First-principles data

trigonal SSnTi [P3m1, no. 156] was studied in MACE-MPA-0 (machine-learned potential), where its elastic constant C11 equals 98.04 GPa, its elastic constant C12 equals 33.93 GPa, its elastic constant C13 equals -4.29 GPa, its elastic constant C33 equals 52.52 GPa and its elastic constant C44 equals -4.55 GPa.

Within PBE, tetragonal B₂La [I4/mmm, no. 139] (remark: doubtful: the cell is unstable against strain in DFT) is found to have an elastic constant C11 of 124.4 GPa, an elastic constant C12 of 43.67 GPa, an elastic constant C13 of 14.73 GPa, an elastic constant C33 of 169.6 GPa and an elastic constant C44 of -28.24 GPa.